First-principles data

When Nb2CAs (P63/mmc) is measured, the bulk modulus is 224 GPa (MAX phase).
Task: estimate the r2SCAN meta-GGA result for Nb$_2$CAs MAX phase.
Answer: bulk modulus 216 GPa

Q: What does DFT (PBE) give for rhombohedral intermetallic La$_2$Zn$_{17}$ in R-3m?
A: The bulk modulus is 76 GPa.

Task: estimate the r2SCAN+rVV10 result for orthorhombic PaOF$_3$ in Cmcm.
Answer: bulk modulus 52 GPa

Task: estimate the DFT (PBE) result for hexagonal rhenium manganese boride (ReMnB$_4$) in P-6m2.
Answer: bulk modulus 311 GPa

Q: What does r2SCAN meta-GGA give for orthorhombic Cr$_3$GeN in Pmc2$_1$?
A: The bulk modulus is 117 GPa.

Q: What does r2SCAN meta-GGA give for hexagonal molybdenum nickel phosphide (MoNiP) in P-62m?
A: The bulk modulus is 257 GPa.

Task: estimate the r2SCAN meta-GGA result for tetragonal strontium platinum iridium oxide (Sr$_2$PtIrO$_5$) in P4/m (no spin).
Answer: bulk modulus 167 GPa

Task: estimate the r2SCAN+rVV10 result for tetragonal CaCd$_2$ZnPo$_4$ in I-42m.
Answer: bulk modulus 34 GPa

Q: What does r2SCAN+rVV10 give for rhombohedral Tl$_3$AgICl$_3$ in R3m?
A: The bulk modulus is 24 GPa.

Q: What does r2SCAN meta-GGA give for monoclinic aluminum rhenium oxide (AlReO$_4$) in C2/m?
A: The bulk modulus is 264 GPa.

Task: estimate the DFT (PBE) result for SmNi4Ge in Cmmm.
Answer: bulk modulus 142 GPa

Q: What does r2SCAN meta-GGA give for LiAlS2 in R-3m?
A: The bulk modulus is 67 GPa.

Task: estimate the r2SCAN meta-GGA result for tetragonal intermetallic MnIr$_4$Zn$_2$Sn in P4/mmm.
Answer: bulk modulus 225 GPa

Task: estimate the DFT (PBE) result for DyRu₃B₂ in #191.
Answer: bulk modulus 225 GPa

Q: What does r2SCAN+U give for cubic manganese scandium oxide (Mn$_2$Sc$_2$O$_7$) in Fd-3m?
A: The bulk modulus is 225 GPa.

Task: estimate the DFT (PBE) result for HfMo4Ge3 in Ima2.
Answer: bulk modulus 194 GPa

Q: What does r2SCAN meta-GGA give for tetragonal yttrium scandium niobium nitride (YSc$_2$NbN$_4$) in I4/mmm?
A: The bulk modulus is 227 GPa.

Q: What does r2SCAN meta-GGA give for cubic intermetallic HfCoSn in F-43m?
A: The bulk modulus is 129 GPa.

Q: What does r2SCAN+rVV10 give for rhombohedral lead cadmium sulfide (PbCdS$_2$) in R-3m?
A: The bulk modulus is 72 GPa.

Task: estimate the r2SCAN meta-GGA result for orthorhombic intermetallic ScNi in Pnma.
Answer: bulk modulus 101 GPa

Q: What does r2SCAN meta-GGA give for orthorhombic palladium mercury germanide (Pd$_2$HgGe) in Cmcm?
A: The bulk modulus is 118 GPa.

Task: estimate the r2SCAN meta-GGA result for triclinic niobium palladium phosphide (NbPdP$_8$) in P-1.
Answer: bulk modulus 61 GPa

Task: estimate the r2SCAN meta-GGA result for cubic intermetallic La$_3$Al in Pm-3m.
Answer: bulk modulus 39 GPa

Q: What does r2SCAN meta-GGA give for La2Hg3Ga in P6/mmm?
A: The bulk modulus is 63 GPa.

Q: What does r2SCAN meta-GGA give for rhombohedral cesium hexafluorobismuthate (CsBiF$_6$) in R-3?
A: The bulk modulus is 15 GPa.

Task: estimate the r2SCAN+rVV10 result for Na2MnSnTe4 in C2.
Answer: bulk modulus 18 GPa

Task: estimate the r2SCAN+rVV10 result for tetragonal bismuth platinum iodide (BiPtI) in P4$_2$/mmc.
Answer: bulk modulus 31 GPa

Q: What does r2SCAN meta-GGA give for tetragonal gadolinium iron nickel silicide (GdFeNi$_4$Si$_3$) in P4/mmm?
A: The bulk modulus is 165 GPa.

Q: What does DFT (PBE) give for hexagonal niobium molybdenum carbide (NbMoC$_2$) in P6$_3$/mmc?
A: The bulk modulus is 319 GPa.

Task: estimate the r2SCAN meta-GGA result for tetragonal intermetallic IrAu$_4$Zn$_5$ in P4mm.
Answer: bulk modulus 147 GPa

Q: What does r2SCAN+rVV10 give for Ba2InO3Br in P4/nmm?
A: The bulk modulus is 67 GPa.

Q: What does r2SCAN meta-GGA give for Hf2Mo3Re in P63/mmc?
A: The bulk modulus is 222 GPa.